{"formula": "breaking of the germanium-germanium bond in GeH(GeH3)2-GeH3 (a molecular model of germanium) by liquid water", "case": "3 further explicit waters, in pure water, direct path with no adduct", "xc": "PBE0-D3(BJ)/SMD//B3LYP-D4", "remark": "this method missed its lab check; the change with temperature is unreliable; rough, as its top isn't a saddle; ωB97M-V's barriers for Ge and SiGe are far above those from measured etch rates", "log10 of the Eyring rate constant per bond (s⁻¹) in pure water at 80 °C": -14.8, "log10 of the Eyring rate constant per bond (s⁻¹) in pure water at 160 °C": -11.0}
{"formula": "C2H4 on Ir(111)", "case": "1.03 nm² cell", "xc": "RPBE//rev-vdW-DF2", "mean adsorption energy per adsorbate at 6.8 per nm² (negative values mean binding) [eV]": 0.04}
{"formula": "isolated neutral V–Zr atom pair", "case": "lowest electronic state found, relative to the separate atoms", "xc": "scalar-relativistic MP2", "remark": "not checked against measurements; far from CCSD(T), as second order isn't enough", "interaction energy at a separation of 1.2 Å [eV]": 34.77, "interaction energy at a separation of 1.3 Å [eV]": 17.80, "interaction energy at a separation of 1.4 Å [eV]": 7.112, "interaction energy at a separation of 1.6 Å [eV]": -3.523}
{"formula": "the reaction AlFI2* → AlI2* + F* on Al/Ir-terminated IrAl(110)", "xc": "r2SCAN+rVV10//rev-vdW-DF2", "remark": "the same calculation in rev-vdW-DF2 missed its lab check; further bonds break past the saddle", "activation energy from the adsorbed reactant [eV]": 1.64, "apparent activation energy relative to the gas-phase reactant [eV]": -1.88}